r2SCAN molecular dynamics gives the recoil ejection of SiCl from the surface of initially bare Si(100), with buckled dimers (p(2×2)), then modified (added Cl: 5.1 per nm²) (kick along the outward normal to the group SiCl as a whole, which has 3 Si-Si bonds to the surface and whose Si lies 1.94 Å below the highest atom, 1.18 nm² cell at 0 K, one trajectory after a recoil of 9.406 eV) a largest displacement in the slab (as the SiCl comes clear) of 1.05 Å.